Calculated properties

Fe2VGe (Fm-3m) was studied in r²SCAN, where its incompressibility equals 182 GPa.

wurtzite aluminum phosphide (P63mc) (carriers: holes, per-atom: 0.05) was studied in r²SCAN, where its superconducting Tc at 0.05 holes/atom (r2SCAN) equals 0.0 K, its anisotropic Tc at a doping of 0.05 holes per atom (r2SCAN) equals 0.0 K, its r2SCAN electron-phonon coupling constant λ at a doping of 0.05 holes per atom equals 0.25 and its logarithmic average frequency of the Eliashberg function α²F(ω) from r2SCAN with 0.05 doped holes per atom equals 24.4 meV.

BeAlF5 (C2/c) was studied in DD-r2SCANH, where its theoretical E_gap equals 15.19 eV.

Within HSE06+D3, PtSn3S8 (P-3m1) is found to have a theoretical direct gap Eg^dir of 2.19 eV, a density of 5.42 g/cc and a formation energy ΔEcp relative to the most competing phases of 5 meV per atom.

Within r²SCAN, LiCu3Re6Te3S8 (R-3c) is found to have a density of 6.83 g/cc, a formation energy ΔEcp relative to the most competing phases of 35 meV per atom and a cohesive energy Ec of 4.72 eV per atom.

Tl3ReO6 (P-1) was studied in r²SCAN, where its enthalpy of formation equals -1.22 eV per atom.

Mg6NbO8 (Cmme) was studied in r²SCAN, where its density equals 3.96 g/cc, its formation energy ΔEcp relative to the most competing phases equals 57 meV per atom and its cohesive energy Ec equals 5.53 eV per atom.

Within r²SCAN, V3SiC2 (P63/mmc) is found to have a density of 5.43 g/cc, a formation energy ΔEcp relative to the most competing phases of 63 meV per atom, a cohesive energy Ec of 6.22 eV per atom and a DOS at EF of 0.64 per eV per atom.

Sc3SiSe2 (C2/c) was studied in phonons alone in r2SCAN, at 300 K, where its electron MFP at 300 K (r²SCAN, incl. SOC correction if any) equals 10.5 nm and its resistivity due to electron-phonon scattering at 300 K equals 20.18 μΩ·cm.

Within AMSET without the carriers' screening of phonons (r2SCAN's bands fitted to HSE06's, with spin-orbit coupling), Pb3Cd2O8 (P63mc) (temperature: 900, bands: hse06, carriers: electrons, doping: 19) is found to have a S (AMSET, ne = 10¹⁹ cm⁻³, T = 900 K) of -238 μV/K, an n-type PF_max at 900 K calculated with AMSET of 3.5 μW/(cm K²), a maximum n-type power factor along the best axis at 900 K (AMSET) of 3.8 μW/(cm K²), an n-type power factor anisotropy at 900 K (AMSET, best-axis peak over worst-axis value at the same doping) of 1.3 and a peak n-type ZT at 900 K with an assumed lattice thermal conductivity of 0.24.

The (210) surface of CuAu-ordered GaAlAs2 (P-4m2) was studied in r2SCAN+rVV10, where its surface energy per unit area equals 1.13 J m⁻².

Within r2SCAN+rVV10, TlCu3In6SiTe13 (P1) is found to have a largest eigenvalue of κ_lat (r2SCAN, phonon BTE, T = 300 K) of 0.41 W/m·K.

K3CuO2F2(107) surface (Immm) was studied in r2SCAN+rVV10, where its ionization potential (IP) equals 3.49 eV.

Within r²SCAN, chalcopyrite BeSnP2(112) surface (remark: may be polar) is found to have a surface energy per unit area of 1.01 J m⁻².

As3Se2 (R-3m) was studied in r²SCAN, where its 300 K resistivity of 8-nm-wide square nanowires from r2SCAN, corrected for spin-orbit interaction where applicable equals 80.7 μΩ·cm, its electron Drude lifetime τD at T = 300 K from r2SCAN, with spin–orbit correction if any equals 7.5 fs, its phonon-limited resistivity at 77 K from the Ziman formula (r2SCAN, including any spin-orbit correction) equals 13.70 μΩ·cm, its plasma frequency ωp (r²SCAN, with any spin-orbit correction) equals 3.09 eV, its (1/ρ)(dρ/dT) of the phonon-limited resistivity at 300 K in r2SCAN with any SOC correction equals 0.347 % per K and its maximum-to-minimum directional resistivity ratio from r2SCAN with any spin-orbit coupling correction equals 1.96.

Within r²SCAN, Y2Bi5Ga2O11 (Aem2) is found to have a magnetization M of 0.00 μB per atom.